DFT results

- OH-terminated α-cristobalite SiO2(101) with 4.9 single Si-OH groups per nm², band of the C-H stretch of CH bonded to two C and Hf (4 modes per cell) at the reacting site after the step O-H* + Hf(MeCp)2Me(OMe) → O-Hf(MeCp)Me(OMe)* + MeCpH, simulation cell of 1.6 nm²: PBEsol (remark: the product may have lower forms) mean internuclear distance r of the bonds taking part in the stretch 1.092 Å